Computed values

Q: What does HSE06 hybrid DFT give for a near-interfacial H_i defect in a heterostructure of a-Al<sub>2</sub>O<sub>3</sub> on bixbyite In<sub>2</sub>O<sub>3</sub>(001) (host a-Al<sub>2</sub>O<sub>3</sub>, depth from interface 2: 4.9 Å, bonded neighbors: 1 O at q = +1, 2 Al at q = -1) (remark: one site in one model; a metastable level; this method missed its lab check)?
A: The transition level above valence band of bixbyite In2O3 (0/-1) is 2.46 eV, the transition level below conduction band of bixbyite In2O3 (0/-1) is 0.15 eV, the transition level above valence band of amorphous Al2O3 (0/-1) is 2.19 eV and the transition level below conduction band of amorphous Al2O3 (0/-1) is 3.25 eV.